{"formula": "C4MoNb4(001)", "sg": "I4/m", "xc": "the study of adsorption in HSE06 (starting from r2SCAN's structures)", "O adsorption energy (HSE06) [eV]": -0.77, "adsorption energy E_ads of OH calculated with the HSE06 hybrid functional [eV]": -0.88, "difference in adsorption energy (O minus OH) at the HSE06 level [eV]": 0.11}
{"formula": "In3Ir2(0001)", "sg": "P-3m1", "xc": "learned potential, on a structure that it relaxed and DFT didn't", "CO adsorption energy E_ads by machine-learned force field (MLFF-optimised geometry, not re-optimised with DFT) [eV]": -2.02}